Calculations on HfZrTi2O8 (No. 25) (+3.6% uniaxial strain along [001], other dimensions held) with PBEsol yield an energy relative to the unstrained cell of 10.81 meV/atom and a uniaxial stress, positive in tension of 7.462 GPa.
Calculations on TaNbAsP (Pmm2) (-1.5% biaxial strain in the (001) plane) with r2SCAN yield an energy relative to the unstrained cell of 9.144 meV/atom and a mean in-plane stress, positive in tension of -5.701 GPa.